compound	system	theory	remark	result
F segregated to the coincidence interface between Mo(110) and TiN(001)	A = 0.84 nm² per solute, coincidence lattice of 12:10 surface meshes, azimuthal rotation 26.2°, TiN strained by -1.9% and -4.1%	RPBE	the same calculation in r2SCAN missed its lab check; an idealized interface, with no sites tried inside the TiN; the fracture surfaces are metastable	Rice-Wang change in the work of separation per solute atom (negative if embrittling) (solute on the TiN fracture surface) -2.67 eV
Ru at the coincidence interface of Cu(111) with Si-terminated 3C-SiC(111)	one solute atom per 0.72 nm², matched at 13:9 surface cells, rotated by 13.9°, SiC strained by -1.4% and -1.4%	RPBE	the same calculation in r2SCAN missed its lab check; an idealized interface, with no sites tried inside the SiC; the conductor would break within itself first	Rice-Wang change in the work of separation per solute atom (negative if embrittling) (solute on the Cu fracture surface) 1.04 eV
Bi at the Σ17 (410)[001] symmetric tilt grain boundary in fcc Cu	one solute atom per 0.79 nm²	RPBE	only its sign in r2SCAN was checked against measurements	Rice-Wang change in the work of separation per solute atom (negative if embrittling) (solute at its most stable site on either fracture surface) -1.13 eV
H at the Σ13 (31-40)[0001] symmetric tilt grain boundary in hcp Ru	one impurity atom per 0.83 nm²	DFT-PBEsol	only its sign in r2SCAN was checked against measurements	Rice-Wang change in the work of separation per solute atom (negative if embrittling) (solute left where the cleavage finds it) -0.56 eV
Ir(Si) Σ11 (113)/[1-10] symmetric tilt grain boundary, fcc Ir host with Si at the boundary	one impurity atom per 0.86 nm²	DFT-r2SCAN	only its sign was checked against measurements	Rice-Wang change in the work of separation per solute atom (negative if embrittling) (solute left where the cleavage finds it) -0.83 eV; change in the work of separation per area (solute left where the cleavage finds it) -0.15 J/m²
O at the coincidence interface of Cu(111) with O-terminated α-quartz SiO2(0001)	A = 0.66 nm² per solute, coincidence lattice of 4:1 surface meshes, azimuthal rotation 0°, SiO2 strained by 2.8% and 2.8%	DFT-r2SCAN	this method missed its lab check; an idealized interface, with no sites tried inside the SiO2; the conductor would break within itself first; the bare oxygen-rich face may have a lower form	Rice-Wang change in the work of separation per solute atom (negative if embrittling) (solute on the Cu fracture surface) -1.25 eV; change in the work of separation per area (solute on the Cu fracture surface) -0.30 J/m²
Mn at the coincidence interface of Cu(111) with β-Si3N4(0001)	one solute atom per 0.50 nm², matched at 9:1 surface cells, rotated by 0°, Si3N4 strained by -0.3% and -0.3%	RPBE	the same calculation in r2SCAN missed its lab check; an idealized interface, with no sites tried inside the Si3N4; the conductor would break within itself first; the fracture surfaces are metastable; includes a transfer of charge that parted faces wouldn't have	Rice-Wang change in the work of separation per solute atom (negative if embrittling) (solute on the Si3N4 fracture surface) -0.12 eV
S substituting for Al at the Σ7 (321)[-111] symmetric tilt grain boundary in CsCl-type RuAl	one solute atom per 1.00 nm²	DFT-PBEsol	not checked against measurements	Rice-Wang change in the work of separation per solute atom (negative if embrittling) (solute at its most stable site on either fracture surface) -0.84 eV
S-doped Σ3 (112)[1-10] symmetric tilt grain boundary in bcc Mo	one impurity atom per 0.73 nm²	DFT-r2SCAN	only its sign was checked against measurements	Rice-Wang change in the work of separation per solute atom (negative if embrittling) (solute at its most stable site on either fracture surface) -3.71 eV; change in the work of separation per area (solute at its most stable site on either fracture surface) -0.81 J/m²
S substituting for Co at the coincidence interface of B20 CoSi(001) with O-terminated α-quartz SiO2(0001)	one solute atom per 1.54 nm², matched at 8:7 surface cells, rotated by 0°, SiO2 strained by 2.9% and 1.8%	DFT-PBEsol	the same calculation in r2SCAN missed its lab check; an idealized interface, with no sites tried inside the SiO2; the partner has distorted; the host has moments that may be an artifact; the interface was relaxed in a higher electronic state; a lower, rearranged form isn't counted; the conductor would break within itself first; the fracture surfaces are metastable; the bare oxygen-rich face may have a lower form	Rice-Wang change in the work of separation per solute atom (negative if embrittling) (solute on the CoSi fracture surface) -1.31 eV
C substituting for Si at the Σ9 (221)[1-10] symmetric tilt grain boundary in fluorite CoSi2	one impurity atom per 1.27 nm²	DFT-PBEsol	not checked against measurements	Rice-Wang change in the work of separation per solute atom (negative if embrittling) (solute at its most stable site on either fracture surface) 0.01 eV
Ti at the coincidence interface of Cu(111) with N-terminated WC-type TaN(0001)	one solute atom per 0.66 nm², matched at 4:3 surface cells, rotated by 30°, TaN strained by -0.6% and -0.6%	RPBE	the same calculation in r2SCAN missed its lab check; an idealized interface, with no sites tried inside the TaN; the two sides sheared, so it depends on the coverage; the fracture surfaces are metastable	Rice-Wang change in the work of separation per solute atom (negative if embrittling) (solute on the TaN fracture surface) -0.24 eV
Al-site Cl at the [1-10] symmetric tilt Σ3 (111) grain boundary in CsCl-type IrAl	one impurity atom per 0.62 nm²	RPBE	not checked against measurements; the fracture surfaces are metastable	Rice-Wang change in the work of separation per solute atom (negative if embrittling) (solute at its most stable site on either fracture surface) -3.18 eV
Mn substitution for Cu at the (112)[1-10] symmetric tilt GB in CuAl2 (θ phase)	one impurity atom per 0.83 nm²	RPBE	not checked against measurements; the fracture surfaces are metastable	Rice-Wang change in the work of separation per solute atom (negative if embrittling) (solute at its most stable site on either fracture surface) 0.34 eV
substitutional S on Si sites at the WSi2(110)/TiN(111) interface (tetragonal WSi2, Ti-terminated TiN)	A = 0.71 nm² per solute, coincidence lattice of 4:9 surface meshes, azimuthal rotation 0.2°, TiN strained by 1.2% and 0.4%	DFT-PBEsol	the same calculation in r2SCAN missed its lab check; an idealized interface, with no sites tried inside the TiN; the conductor would break within itself first	Rice-Wang change in the work of separation per solute atom (negative if embrittling) (solute on the WSi2 fracture surface) -0.89 eV
Ni-site Cl at the [1-10] symmetric tilt Σ3 (111) grain boundary in CsCl-type NiAl	one impurity atom per 0.57 nm²	RPBE	not checked against measurements	Rice-Wang change in the work of separation per solute atom (negative if embrittling) (solute at its most stable site on either fracture surface) -4.29 eV
interstitial B at the coincidence interface of tetragonal MoSi2(110) with β-Si3N4(0001)	A = 0.53 nm² per solute, coincidence lattice of 3:1 surface meshes, azimuthal rotation 29.9°, Si3N4 strained by 3.1% and 2.8%	RPBE	the same calculation in r2SCAN missed its lab check; an idealized interface, with no sites tried inside the Si3N4; the fracture surfaces are metastable; includes a transfer of charge that parted faces wouldn't have	Rice-Wang change in the work of separation per solute atom (negative if embrittling) (solute on the Si3N4 fracture surface) 0.92 eV
B substituting for Si at the (112)[1-10] symmetric tilt grain boundary in C11b MoSi2	one solute atom per 0.82 nm²	DFT-PBEsol	not checked against measurements	Rice-Wang change in the work of separation per solute atom (negative if embrittling) (solute at its most stable site on either fracture surface) 0.71 eV
interstitial oxygen at the commensurate interface between tetragonal-phase MoSi2(110) and silicon-terminated 3C-SiC(111)	A = 0.71 nm² per solute, coincidence lattice of 4:9 surface meshes, azimuthal rotation 0.1°, SiC strained by -2% and -2.3%	DFT-r2SCAN	this method missed its lab check; an idealized interface, with no sites tried inside the SiC; includes a transfer of charge that parted faces wouldn't have	Rice-Wang change in the work of separation per solute atom (negative if embrittling) (solute on the SiC fracture surface) -0.71 eV; change in the work of separation per area (solute on the SiC fracture surface) -0.16 J/m²
substitutional P on Si sites at the MoSi2(110)/TiN(111) interface (tetragonal MoSi2, Ti-terminated TiN)	A = 0.71 nm² per solute, coincidence lattice of 4:9 surface meshes, azimuthal rotation 0.1°, TiN strained by 0.9% and 0.6%	DFT-PBEsol	the same calculation in r2SCAN missed its lab check; an idealized interface, with no sites tried inside the TiN; the conductor would break within itself first	Rice-Wang change in the work of separation per solute atom (negative if embrittling) (solute on the MoSi2 fracture surface) 0.21 eV
B-doped Σ3 (112)[1-10] symmetric tilt grain boundary of fcc Rh	one impurity atom per 0.71 nm²	DFT-r2SCAN	only its sign was checked against measurements	Rice-Wang change in the work of separation per solute atom (negative if embrittling) (solute at its most stable site on either fracture surface) 0.13 eV; change in the work of separation per area (solute at its most stable site on either fracture surface) 0.03 J/m²
P at the coherent Rh(111)/Ru(0001) interface	0.75 nm² of interface per solute atom, supercell with 1:1 surface cells, rotation angle 0°, in-plane strains in Ru of -0.6% and -0.6%	RPBE	the same calculation in r2SCAN missed its lab check; an idealized interface, with no sites tried inside the Ru; the conductor would break within itself first	Rice-Wang change in the work of separation per solute atom (negative if embrittling) (solute on the Ru fracture surface) -1.73 eV
Cl substitution for Si at the (113) TB of C54 TiSi2	area per solute 0.72 nm², axis convention a < b < c	RPBE	not checked against measurements; the fracture surfaces are metastable	Rice-Wang change in the work of separation per solute atom (negative if embrittling) (solute at its most stable site on either fracture surface) -3.04 eV
S substituting for Al at the coincidence interface of Al-terminated θ-CuAl2(001) with TiN(001)	one solute atom per 0.72 nm², matched at 1:4 surface cells, rotated by 0°, TiN strained by 0.3% and 0.3%	DFT-PBEsol	the same calculation in r2SCAN missed its lab check; an idealized interface, with no sites tried inside the TiN	Rice-Wang change in the work of separation per solute atom (negative if embrittling) (solute on the TiN fracture surface) 0.21 eV
S-for-Al substitution at the CSL interface of Al3Sc(111) and WC-type TaN(0001) (N-terminated)	A = 0.87 nm² per solute, coincidence lattice of 1:4 surface meshes, azimuthal rotation 0°, TaN strained by -1.6% and -1.6%	RPBE	the same calculation in r2SCAN missed its lab check; an idealized interface, with no sites tried inside the TaN; the fracture surfaces are metastable; the conductor would break within itself first	Rice-Wang change in the work of separation per solute atom (negative if embrittling) (solute on the TaN fracture surface) -0.05 eV
Cu(111)/double-layer graphene coincidence interface containing Sn	1 solute atom/0.66 nm², supercell matching 12:13 surface cells, rotation θ = 16.1°, ε(graphene) = -1.5%, -1.5%	rev-vdW-DF2	the same calculation in r2SCAN missed its lab check; an idealized interface, with no sites tried inside the graphene	Rice-Wang change in the work of separation per solute atom (negative if embrittling) (solute on the Cu fracture surface) -0.25 eV
C incorporated interstitially at the interface of a commensurate heterostructure of tetragonal MoSi2(110) and Ta-terminated WC-type TaN(0001)	A = 0.71 nm² per solute, coincidence lattice of 4:9 surface meshes, azimuthal rotation 0.1°, TaN strained by 2.8% and 2.5%	DFT-PBEsol	the same calculation in r2SCAN missed its lab check; an idealized interface, with no sites tried inside the TaN; a lower, rearranged form isn't counted; the conductor would break within itself first	Rice-Wang change in the work of separation per solute atom (negative if embrittling) (solute on the MoSi2 fracture surface) 0.13 eV
interstitial O at the coincidence interface of tetragonal MoSi2(110) with bcc Ta(110)	1.06 nm² of interface per solute atom, supercell with 3:7 surface cells, rotation angle 24.7°, in-plane strains in Ta of 1.4% and -3.1%	RPBE	the same calculation in r2SCAN missed its lab check; an idealized interface, with no sites tried inside the Ta; the conductor would break within itself first	Rice-Wang change in the work of separation per solute atom (negative if embrittling) (solute on the Ta fracture surface) -1.44 eV
Mg at the coincidence interface of Cu(111) with bcc Ta(110)	one solute atom per 0.78 nm², matched at 14:10 surface cells, rotated by 10.2°, Ta strained by 3.1% and -2.7%	DFT-r2SCAN	this method missed its lab check; an idealized interface, with no sites tried inside the Ta; the conductor would break within itself first	Rice-Wang change in the work of separation per solute atom (negative if embrittling) (solute on the Ta fracture surface) -0.21 eV; change in the work of separation per area (solute on the Ta fracture surface) -0.04 J/m²
chlorine at the coincidence-lattice interface between the (001) faces of Cu and TiN	A = 0.83 nm² per solute, coincidence lattice of 13:9 surface meshes, azimuthal rotation 33.7°, TiN strained by 1.5% and 1.5%	RPBE	the same calculation in r2SCAN missed its lab check; an idealized interface, with no sites tried inside the TiN; a lower, rearranged form on a fracture surface isn't counted; a lower, rearranged form isn't counted	Rice-Wang change in the work of separation per solute atom (negative if embrittling) (solute on the Cu fracture surface) -1.83 eV
Ti at the coincidence interface of Ir(111) with Ti-terminated TiN(111)	one solute atom per 1.02 nm², matched at 16:13 surface cells, rotated by 13.9°, TiN strained by 0.8% and 0.8%	RPBE	the same calculation in r2SCAN missed its lab check; an idealized interface, with no sites tried inside the TiN; the conductor would break within itself first	Rice-Wang change in the work of separation per solute atom (negative if embrittling) (solute on the Ir fracture surface) -0.43 eV
Mg at the coincidence interface of Rh(111) with O-terminated α-quartz SiO2(0001)	one solute atom per 0.81 nm², matched at 13:4 surface cells, rotated by 13.9°, SiO2 strained by -1.5% and -1.5%	RPBE	the same calculation in r2SCAN missed its lab check; an idealized interface, with no sites tried inside the SiO2; a lower, rearranged form isn't counted; the fracture surfaces are metastable; the bare oxygen-rich face may have a lower form	Rice-Wang change in the work of separation per solute atom (negative if embrittling) (solute on the Rh fracture surface) 0.99 eV